Calculated properties

α-cristobalite SiO2(101) at a single-silanol coverage of 4.9 groups/nm², etch step (*O)3SiH + HF(g) + H2O(g) → (*O)3SiF + H2(g) + H2O(g) (HF replacing H, with H2O as the proton's relay), in-plane cell area of 1.63 nm² by HSE06-D3(BJ)//r²SCAN+rVV10 with a CCSD(T) cluster correction (remark: not checked against measurements) => co-adsorption energy of both molecules before reaction (negative if bound) -1.20 eV, reaction energy (from the separated reactants to the separated products) -1.43 eV, reaction energy (from the separated reactants to the adsorbed products, before desorption) -2.15 eV, desorption energy of both gaseous products 0.73 eV
Si(111) whose top-layer Si atoms each carry one H, etch step (*Si)SiBr3 + HF(g) + H2O(g) → *SiH + H2O(g) + SiBr3F(g) (HF breaking the last Si-Si back bond, with H2O as the proton's relay), cell area 1.15 nm² by rev-vdW-DF2//r²SCAN+rVV10 (remark: not checked against measurements) => co-adsorption energy of both molecules before reaction (negative if bound) -0.72 eV, reaction energy (from the separated reactants to the separated products) -0.78 eV, reaction energy (from the separated reactants to the adsorbed products, before desorption) -1.21 eV, desorption energy of both gaseous products 0.42 eV